## gas-phase transition state leading from Si(OCH$_{3}$)$_{3}$(CH$_{2}$CH$_{2}$CH$_{3}$) + Si(OH)(OSiH$_{3}$)$_{3}$ to Si(OH)(OCH$_{3}$)$_{2}$(CH$_{2}$CH$_{2}$CH$_{3}$) + Si(OCH$_{3}$)(OSiH$_{3}$)$_{3}$, singlet path, step 1 of 2; second reactant: a molecular model of a lone silanol; surface modeled: silica
ωB97X-D3(BJ) results
Si-O distance (shorter bond that the reaction breaks): 1.78 Å
Si-O Mayer bond order (shorter bond that the reaction breaks): 0.72
Si-O distance (longer bond that the reaction breaks): 1.79 Å
Si-O Mayer bond order (longer bond that the reaction breaks): 0.86
bond distance d_Si–O of the shorter bond created by the reaction: 1.86 Å
Mayer BO of the shorter Si-O bond created by the reaction: 0.64

## hydroxyl-terminated wurtzite ZnO(0001) with bridging OH at a surface density of 5.6 nm⁻², surface O atom (bonded to H and 3 Zn; 0.1 Å above the adsorbate-free surface's top heavy atom) beside intact adsorbed iPrOH, adsorption density 0.92 nm⁻²
PBEsol ΔSCF on r2SCAN+rVV10 geometries results
remark: the slab has an unscreened polarization field; the slab's own field lowers the top's lines by roughly 0.2 eV against the substrate's; at best metastable, as a reacted form is lower; a bond of the surface opens
O 1s core ionization energy (relative to the vacuum level of the surface with no adsorbate, calibrated using one experimental peak): 534.53 eV
O 1s relative binding energy (substrate line set to zero): 1.00 eV

## germanium dangling bond with three silicon neighbors near the interface between SiO$_{2}$ and relaxed Si$_{0.75}$Ge$_{0.25}$(001), 0.5 Å into the Si0.75Ge0.25 from interface 2, total charge +1, reaction: Ge-H + H on an anion → bare Ge + H2
r2SCAN + transition-state theory with a kT/h prefactor results
remark: one path at one site in one model; may include a change elsewhere in the stack; the same calculation in HSE06 missed its lab check
log10 of the ZPE-corrected forward rate constant in s⁻¹ at 125 °C: 8.1
log10 of the ZPE-corrected forward rate constant in s⁻¹ at 400 °C: 10.3
zero-point-corrected log10 of the reverse reaction rate in s⁻¹ at 125 °C: 10.2
zero-point-corrected log10 of the reverse reaction rate in s⁻¹ at 400 °C: 11.5

## bare hexagonal La2O3(0001), etch step CH3F(g) → CH3 (on 1 O) + F (on 3 La), with the surface's La-O formed (CH3F breaking its C-F bond), 1.20 nm² cell
HSE06-D3(BJ)//r2SCAN+rVV10 results
remark: not checked against measurements
energy barrier from the adsorbed reactants to the transition state: 2.27 eV
ΔE$_{TS}$ vs. isolated reactants: 1.87 eV
backward barrier: 3.45 eV

## (10-10) face of AlN whose topmost Al atoms each carry one NH$_{2}$ and whose topmost N atoms each carry one H, band of the rock of NH2 bonded to Al and Hf (one mode per cell) at the reacting site after the step N-H* + HfCl4 → N-HfCl3* + HCl, cell area 0.9 nm²
rev-vdW-DF2 results
remark: not checked against measurements; the product may have lower forms; less sure, as it couples to atoms that were held
per-cell infrared absorption intensity for light polarized normal to the surface: 0.0 km/mol

## HfZrO$_{4}$ (P-1, #2), substitutional cerium impurity at the zirconium site (Ce$_\text{Zr}$), chemically ordered alloy
r2SCAN with HSE06 band edges results
remark: a further charge may be stable; not checked against measurements
maximum stable charge state: 0.00 e
lowest value of q among the stable charge states: -1 e

## amorphous Al$_{2}$O$_{3}$ with 7.2 F atoms/nm², surface Al atom (bonded to 4 O and F, and to O of the adsorbate; 1.9 Å below the adsorbate-free surface's top heavy atom) beside intact adsorbed CO2, adsorption density 0.90 nm⁻²
PBEsol ΔSCF on r2SCAN+rVV10 geometries results
remark: its lab check passed, but had no case like this; one small patch, and a learned potential made the glass; the surface is metastable, as it has a lower form
Al 2p3/2 relative binding energy (substrate line set to zero): 0.90 eV

## CCF* → CF* + C* on Ir(100)
RPBE//rev-vdW-DF2 results
barrier height from the adsorbed reactant to the transition state: 0.99 eV

## α-quartz GeO$_{2}$, substitutional magnesium impurity at the germanium site (Mg$_\text{Ge}$), net moment 4 μB in the +2 state and 3 μB in the +1 state, metastable atomic configuration in the +2 and +1 states
HSE06 hybrid DFT results
remark: the same atoms are lower as another defect
ΔQ (+2/+1): 3.14 amu^½ Å
largest atomic displacement between the +2 and +1 charge states: 0.26 Å

## Mo3Si (Pm-3n), Br trapped at a vacancy of Si, Br next to 12 Mo
RPBE on rescaled r2SCAN geometries results
remark: not checked against measurements; the small cell strains the interstitial, raising its energy
binding energy E$_{b}$ between the vacancy and the Br interstitial (zero-point vibrations omitted, positive if binding is favourable): 7.69 eV
Br–vacancy binding energy (relative to interstitial Br, positive for attraction, with r2SCAN ZPE correction): 7.72 eV

## amorphous In-Zn mixed oxide with a molar In-to-Zn ratio of 1:5, In atom (bonded to 5 O; 3.51 Å from the defect) at an O vacancy (charge +2; the missing O was bonded to 2 In and 2 Zn; nearest metals In at 2.4 Å, In at 2.5 Å, Zn at 2.6 Å, Zn at 2.6 Å and Zn at 3.4 Å)
LAK on r2SCAN geometries results
remark: such values missed their lab check, which had only other elements; a learned potential made the glass
¹¹⁵In C_Q: 244 MHz

## MgO (Fm-3m), Tc on Mg's site, charge +3, spin 1, about D4h symmetry, nucleus: O with 1 Tc at 1.93 Å and 5 Mg at 2.18 to 2.36 Å, 1.93 Å from the atom with the most spin, mean of 4 alike
HSE06 hybrid DFT results
¹⁷O isotropic hyperfine coupling constant: -1.51 MHz
uniaxial hyperfine constant b of the oxygen-17 nucleus (A∥ = a + 2b): -6.54 MHz
¹⁷O NQCC: 2.53 MHz
electric field gradient asymmetry parameter: 0.56
net spin within the atom's Voronoi cell: 0.053 electrons
p-orbital spin population in the atom's PAW sphere: 0.030 electrons

## rutile MgF$_{2}$ (P4$_{2}$/mnm, #136), platinum at an interstitial site (Pt$_\text{i}$)
DD-RSH-CAM results
remark: a lower state may be missing; spin-orbit coupling matters here, and is left out; less sure for a partly filled d or f shell; the host's gap may be too wide; this method missed its lab check
(2+/3+) thermodynamic transition level above the valence band edge: 5.26 eV
(2+/3+) thermodynamic transition level below the conduction band edge: 8.95 eV
(+/2+) thermodynamic transition level above the valence band edge: 7.24 eV
(+/2+) thermodynamic transition level below the conduction band edge: 6.97 eV
(0/+) thermodynamic transition level above the valence band edge: 9.21 eV
(0/+) thermodynamic transition level below the conduction band edge: 5.00 eV

## GaMe3 adsorbed on α-cristobalite SiO2(101) with 4.9 Cl per nm², coverage 0.61 per nm², reacted: split into GaC2H6Cl (with Cl from the surface, unbound) and CH3 (on Si), 1 Ga-C bond opened
RPBE-D3//r2SCAN+rVV10 results
remark: not checked against measurements; other products may be lower
reactive chemisorption energy, gas-phase reference (negative = exothermic): -1.08 eV

## Si$_{0.5}$Ge$_{0.5}$(100)-(2×1) with one H per dimer atom, etch step (*Ge)SiF3 + HF(g) + H2O(g) → *GeH + H2O(g) + SiF4(g) (HF breaking the last Si-Ge back bond, with H2O as the proton's relay; once the site has reacted with 2 HF), Si site with initial d(Si–F) = 1.58, 1.59, 1.59 Å and d(Si–Ge) = 2.37 Å, 1.22 nm² supercell
HSE06-D3(BJ)//r2SCAN+rVV10 results
remark: r2SCAN+rVV10 missed its lab check on barriers; a lower path may exist; one random arrangement of the alloy
intrinsic activation energy (relative to the adsorbed reactant): 1.20 eV
ΔE$_{TS}$ (relative to the separated reactants): 0.44 eV
transition-state energy relative to the adsorbed products: 2.09 eV

## aqueous cleavage of the Si-H bond of Si-H at a corner of a ten-atom cage cut from silicon and capped with H, as on a (111) face (a cluster model of silicon) by acid hydrolysis with H3O⁺, direct reaction in 1 M etchant without forming an adduct, 3 extra explicit solvent waters
ωB97M-V/SMD//B3LYP-D4 results
remark: this method missed its lab check; probably too high, as the hydronium must stay beside the bond
E$_{el}$(reactant complex) − E$_{el}$(separated reactants): -22.5 kJ/mol
relative electronic energy of the TS (Si-O formation, Si-H cleavage, 2 H transfers) vs. separated reactants: 138.3 kJ/mol
ΔE$_{el}$(separated reactants → product complex): -39.8 kJ/mol

## F interstitial at the coincidence-site-lattice interface between Al$_{3}$Sc(111) and N-terminated TaN(0001) with the WC structure, area per solute 0.87 nm², supercell with 1:4 surface cells, rotation angle 0°, in-plane strains in TaN of -1.6% and -1.6%
RPBE results
remark: the same calculation in r2SCAN missed its lab check; an idealized interface, with no sites tried inside the TaN; the fracture surfaces are metastable; the conductor would break within itself first
Rice-Wang change in cleavage work per impurity atom (negative when embrittling), impurity left on the TaN side of the cleaved interface: -2.63 eV

## amorphous oxide with a metal composition of In:Ga:Zn = 2:3:1, O atom (neighbours Ga at 1.87 Å (which has 6 O), In at 2.08 Å (6 O), In at 2.12 Å (5 O); 3.84 Å from the defect) at an O vacancy (charge +2; the missing O was bonded to 2 In and 2 Zn; nearest metals In at 1.8 Å, Zn at 2.0 Å, Zn at 2.3 Å, In at 3.0 Å and Ga at 3.3 Å)
r2SCAN with half a core hole results
remark: such values missed their lab check; a learned potential made the glass
O K-edge XANES onset shift (same atom, with defect minus without): -0.07 eV
O K-edge XANES centroid shift (same atom, with defect minus without): 0.14 eV

## GaAl7N8 (Cm), Ir on Ga's site, an ordered alloy
DD-RSH-CAM results
remark: spin-orbit coupling matters here, and is left out; less sure for a partly filled d or f shell
(2−/−) thermodynamic transition level above the valence band edge: 5.01 eV
(2−/−) thermodynamic transition level below the conduction band edge: 0.98 eV
(3−/2−) thermodynamic transition level above the valence band edge: 5.62 eV
(3−/2−) thermodynamic transition level below the conduction band edge: 0.36 eV

## solid Ga(hfac)(Me)2, hypothetical I41/a molecular crystal with the packing of its In counterpart, primitive cell with Z = 8, disorder represented by an ordered model
rev-vdW-DF2 results
remark: this method missed its lab check on differences between like compounds; this functional's sublimation energies depend on the pseudopotentials
molar sublimation enthalpy Δ_subH_m(298 K): 65.4 kJ/mol

## Se-for-N substitution at an N dangling-bond site back-bonded to two Si, near the Si$_{2}$N$_{2}$O/Si(001) interface, within non-crystalline Si$_{2}$N$_{2}$O, 0.4 Å from interface no. 1
HSE06 hybrid DFT results
remark: one site in one model; one charge is only metastable; a nearby site is lower; a lower state of another sort isn't counted; this method missed its lab check
Fermi energy relative to the Si VBM at which charge states +2 and +1 are equally stable: -0.09 eV
Fermi energy relative to the Si VBM at which charge states +2 and 0 are equally stable: -0.15 eV

## HCOOH* → HCO* + OH* on the Rh(211) surface with 1.7 (EtCp) nm⁻² preadsorbed, surface cell area 1.78 nm²
optB88-vdW//rev-vdW-DF2 results
remark: the same calculation in rev-vdW-DF2 missed its lab check on clean surfaces' barriers; any barrier to entering the layer is left out
transition-state energy relative to the gas-phase reactant: -0.49 eV

## vacancy on an O site with F incorporated, near the interface of SiO$_{2}$ on Si(001) (structure model 3), within non-crystalline SiO$_{2}$, 1.8 Å from interface no. 1
HSE06 hybrid DFT results
remark: one site in one model; its depth differs with its charge; not checked against measurements
binding energy with respect to atomic F (positive = exothermic binding), q = 0 → 0: 4.22 eV
dissociation energy to release a free F atom with the Fermi level at the CBM of Si (positive if bound): 4.28 eV

## monoclinic HfO$_{2}$ (P2$_{1}$/c, #14), nitrogen–tantalum complex (N$_\text{O}$–Ta$_\text{Hf}$), charge +1, spin 1/2, on the O site with 3 Hf at a mean 2.08 Å, about C1 symmetry, nucleus: Hf with 6 O at 2.05 to 2.24 Å and 1 N at 2.16 Å, 2.16 Å from the atom with the most spin
r2SCAN on HSE06 geometries results
remark: this charge is never the stable one
net spin within the atom's Voronoi cell: 0.000 electrons

## bare GaAs(110) surface, C atom (bonded to 3 H and Ga; C-Ga 1.96 Å) of intact adsorbed GaMe3, adsorption density 0.74 nm⁻²
r2SCAN+rVV10 results
remark: at best metastable, as a reacted form is lower
d(C–H): 1.09 Å
vertical distance above the highest heavy atom of the adsorbate-free surface: 3.5 Å

## interstitial hydrogen in amorphous indium gallium oxide (In:Ga = 1:1), averaged over sites
HSE06 + transition-state theory with r2SCAN prefactors results
remark: a learned potential made the glass; not checked against measurements; leaves out hops that are too fast for the theory, which lowers the mean
log10(k/s⁻¹) for the lowest-barrier proton transfer between O atoms at 400 °C, q = +1: 7.9

## aqueous W–O cleavage intermediate of WO$_{2}$(OH)-OWO$_{2}$OH (cluster model for WO$_{3}$) with F⁻ as the attacking species, 1 further explicit water, etchant at 1 mol/L, a path on which the metal first binds the new group; at this point: with the bond whole and a new group other than water on the metal
ωB97M-V/SMD//B3LYP-D4 results
W-O Wiberg bond order (bond to the leaving group): 0.76
intrinsic atomic orbital (IAO) charge on the W center: 2.09 e
charge of the departing O atom in the intrinsic atomic orbital basis: -0.84 e
Wiberg index of the W–F bond just formed: 0.59

## monoclinic ZrO$_{2}$ (P2$_{1}$/c, #14), substitutional platinum impurity at the zirconium site (Pt$_\text{Zr}$), M$_{tot}$ = 1 μ_B at q = -1, M$_{tot}$ = 0 μ_B at q = -2, metastable state at q = -2
r2SCAN meta-GGA results
remark: one charge is never the lowest (negative U); such energies were too low in their lab check
optical ionization energy (vertical) for electron detrapping from charge -2: 2.12 eV

## bare (111)-oriented nickel surface, ordered monolayer of the thiol C11H24S (R-SH → RS* + ½ H2, R = undecyl), 1-molecule cell, 3.85 molecules/nm²
BEEF-vdW on rev-vdW-DF2 geometries results
remark: not checked against measurements
per-molecule reaction energy ΔE$_{r}$ (from the uncoated surface and gaseous reactant, ΔE$_{r}$ < 0 favorable): -1.90 eV
bare-substrate work function: 5.28 eV

## amorphous In-Ga mixed oxide with a molar In-to-Ga ratio of 1:2, O atom (of a hydroxyl; neighbours In at 2.22 Å (which has 6 O), In at 2.24 Å (7 O), In at 2.35 Å (6 O); H at 0.984 Å; 0.98 Å from the defect) at interstitial H (charge +1; as a hydroxyl; nearest metals Ga at 2.4 Å, In at 2.6 Å, In at 2.7 Å, In at 2.9 Å and Ga at 3.1 Å)
r2SCAN with a full core hole results
remark: such values missed their lab check; a learned potential made the glass
O K-edge XANES onset shift (same atom, with defect minus without): 1.64 eV
O K-edge XANES centroid shift (same atom, with defect minus without): 0.91 eV

## Ti/Pt(100), single adatom at a close-packed step
transition-state theory on r2SCAN+rVV10 results
remark: this method missed its lab check on barriers; the adatom is metastable, as it's lower once it enters or rearranges the surface; the program warned about an electronic state
adatom jump rate per path on the terrace at 25 °C: 4e-12 s⁻¹
adatom jump rate per path on the terrace at 100 °C: 2.7e-07 s⁻¹
adatom jump rate per path on the terrace at 250 °C: 0.084 s⁻¹
adatom jump rate per path on the terrace at 400 °C: 94 s⁻¹

## amorphous Ga-Zn mixed oxide with a molar Ga-to-Zn ratio of 5:1, O atom (bonded to 3 Ga; 2.89 Å from the defect) at an O vacancy holding one H (charge -1; as H on metal; the missing O was bonded to 3 Ga and 1 Zn; nearest metals Ga at 1.6 Å, Ga at 1.7 Å, Ga at 2.3 Å, Zn at 2.6 Å and Ga at 3.4 Å)
LAK on r2SCAN geometries results
remark: such values missed their lab check; a learned potential made the glass; metals trap two of the electrons
¹⁷O quadrupole coupling C_Q (eQV_zz/h): 3.79 MHz